Computed values

When N at an interstitial site in beta-silicon carbide (lowest-energy configuration for each charge state) is calculated with r²SCAN (remark: not checked against measurements), the minimum principal component of the elastic dipole tensor for q = 0 (positive = expansive) is 8.7 eV, the median of the three elastic dipole tensor eigenvalues for the defect with charge 0 (positive when the crystal tends to expand) is 12.1 eV and the highest principal component of the elastic dipole tensor, P_max (charge state 0, positive for expansion of the host) is 28.2 eV. When AlN (wurtzite), Ca content 25% and Ti content 25% of cation sites (zero stress, one Al24Ca12Ti12N48 special quasirandom structure (SQS)) is calculated with GGA-PBEsol (remark: not checked against measurements), the lattice parameter a is 3.337 angstrom and the c lattice parameter is 5.098 angstrom.